compound & system & theory & remark & result \\
\hline
amorphous HfO2 with 6.7 OH per nm² & reaction O-[C3H9Si]* + HfCp(OMe)3 → O-Hf(C5H5)(OMe)2* + [C3H9Si]OMe (HfCp(OMe)3 = (cyclopentadienyl)trimethoxohafnium) at a full inhibitor layer of (dimethylamino)trimethylsilane (bound by SiMe3(NMe2) + H* → SiC3H9* + C2H7N; 2.5 per nm²), less one molecule per cell,, 1.19 nm² cell, gas at 10 Pa & transition-state theory on ωB97M-V//r2SCAN+rVV10 & not checked against measurements; from a constrained structure, not a true saddle; one patch of a glass that a learned potential made; with estimated vibrations & base-10 logarithm of the unimolecular rate constant from the adsorbed state in s⁻¹ at 250 °C 1.3 \\
a-SiO$_{2}$ surface terminated by 4.1 Si-CH$_{3}$ nm⁻² & reaction Ru(PhEt)(Et-chd) → Ru(PhEt)* + Et-chd (Ru(PhEt)(Et-chd) = (1-ethyl-1,4-cyclohexadiene)(ethylbenzene)ruthenium), 1.45 nm² surface unit cell, gas-phase pressure of 10 Pa & transition-state theory on optB88-vdW//r2SCAN+rVV10 & r2SCAN+rVV10 missed its lab check on sticking probabilities; a lower path may exist; an upper limit; from a constrained structure, not a true saddle; may include the release of crowding strain; one patch of a glass that a learned potential made; the slab may have a lower form; with estimated vibrations & k$_{B}$ T² d ln k/dT for the reaction from the adsorbed state at 250 °C 2.84 eV; base-10 logarithm of the unimolecular rate constant from the adsorbed state in s⁻¹ at 250 °C -16.9; log10 of the reactive sticking probability at 250 °C -26.6 \\